MgZnSeS (R3m, No. 160), point defect V_Mg | r2SCAN with HSE06 band edges | (−1/−2) defect level above the top of the valence band 1.45 eV | (−1/−2) defect level below the bottom of the conduction band 1.58 eV
Cu3NbSeS3 (R3m), (10-11) surface, ending in half a plane of Cu over Se, from the bulk band edges | r2SCAN | ionization potential (IP) 4.75 eV
monoclinic HfO2, Y_Hf-Li_i associate | PBE0 | binding energy Eb ((Y_Hf–Li_i)[+1] from Y_Hf[0] + Li_i[+1], positive = bound) 0.12 eV | binding energy Eb ((Y_Hf–Li_i)[0] from Y_Hf[−1] + Li_i[+1], positive = bound) 0.30 eV
GeO (Pca21, No. 29), point defect Al_Ge | HSE06 | (+1/0) defect level above the top of the valence band 0.92 eV | (+1/0) defect level below the bottom of the conduction band 1.79 eV | (0/−1) defect level above the top of the valence band 1.45 eV | (0/−1) defect level below the bottom of the conduction band 1.26 eV